{"compound": "NbN", "space_group": "Fm-3m", "system": "in biaxial tension in (100), equal strains in the plane, free along its normal", "method": "r²SCAN", "remark": "in r2SCAN the structure is unstable, or nearly so, even before it's strained", "in-plane normal stress along [010] at maximum stress (tension positive) [GPa]": 39.6, "tension-positive in-plane direct stress at right angles to [010] at the highest stress reached [GPa]": 39.6, "minimum Nb–N distance at maximum stress among atoms that are neighbors in the unstrained crystal [Å]": 2.09, "d_max(Nb–N) at peak stress over pairs that are neighbors at zero strain [Å]": 2.51}
{"compound": "GaSb", "space_group": "No. 216", "system": "stretched equally in all directions within (110), thickness unconstrained", "method": "r²SCAN", "in-plane normal stress along [001] at maximum stress (tension positive) [GPa]": 8.92, "tension-positive in-plane direct stress at right angles to [001] at the highest stress reached [GPa]": 9.32, "minimum Ga–Sb distance at maximum stress among atoms that are neighbors in the unstrained crystal [Å]": 2.77, "d_max(Ga–Sb) at peak stress over pairs that are neighbors at zero strain [Å]": 3.04}